Computed values

Calculations on Zr5Al11 in P4mm with r²SCAN yield an interband ε2 (0.5 eV) of 48, an interband ε2 (0.75 eV) of 41, an interband ε2 (1 eV) of 37, an interband ε2 (1.25 eV) of 28, an interband ε2 (1.5 eV) of 26 and an interband ε2 (2 eV) of 27.
With r²SCAN, we obtain for Sc7Mg5 in Cm a magnetic moment of 0.00 μB/atom.
With r²SCAN+rVV10, we obtain for Rb2Ce2NpS6 in C2/m a hole mass (along b) of 19 m_e and a hole mass (along a) of 19 m_e.
With r²SCAN, we obtain for ThSc2 in R-3m a width of hyperbolic range of 0.00 eV and a mean interband ε2 from 800 to 2500 nm of 47.
With r²SCAN+rVV10, we obtain for TlMnNpSe3 in P21/m a mean Bader charge (Tl) of 0.59 e, a mean Bader charge (Mn) of 1.00 e, a mean Bader charge (Np) of 1.77 e and a mean Bader charge (Se) of -1.12 e.
With r²SCAN, we obtain for Ti2PtZn2 in I4/mmm a mean spins with what they induce (Ti) of 0.91 μB.
With r²SCAN, we obtain for Ag3Sn in P-6m2 an interband ε2 (3 eV) of 4.3 and an interband ε2 (5 eV) of 3.7.
With r²SCAN, we obtain for YRh2Sb in P21/m a formation energy of -0.80 eV/atom.
With r²SCAN, we obtain for ReGa4 in Im-3m a reflectance (450 nm) of 45 %, a reflectance (550 nm) of 37 %, a reflectance (633 nm) of 28 % and a reflectance (650 nm) of 26 %.
With r²SCAN, we obtain for MnIn5 in I4/mcm a magnetic moment of 0.00 μB/atom.
With r²SCAN, we obtain for Sr3Zn2Si2 in C2/m an interband ε2 (0.5 eV) of 30, an interband ε2 (0.75 eV) of 20, an interband ε2 (1 eV) of 15, an interband ε2 (1.25 eV) of 9.8, an interband ε2 (1.5 eV) of 12 and an interband ε2 (2 eV) of 14.
Calculations on NiPtAl in I4mm with r²SCAN yield a volume of 12.9 Å³/atom.
With r²SCAN, we obtain for Pd3Cu4Ag in I4/mmm a formation energy of -0.10 eV/atom.
Calculations on Pd9InGa2 in P4/mmm with r²SCAN yield a field gradient Vzz (In) of 0.89 ×10²¹ V/m², a field gradient's asymmetry (In) of 0.00, a quadrupole coupling size (In) of 16.7 MHz, a highest NQR line (In) of 2.78 MHz, a field gradient Vzz (Ga) of -0.25 ×10²¹ V/m² and a field gradient's asymmetry (Ga) of 0.00.
With r²SCAN, we obtain for Sc6Rh2O in P21/c a states at the Fermi level per eV per atom of its element (Sc 3d) of 0.82, a states at the Fermi level per eV per atom of its element (Rh 4d) of 0.27 and a states at the Fermi level per eV per atom of its element (O 2p) of 0.021.
With r²SCAN, we obtain for TaNiRuZn in I-4m2 a permittivity at 633 nm (ε1) of 12 and a permittivity at 633 nm (ε2) of 27.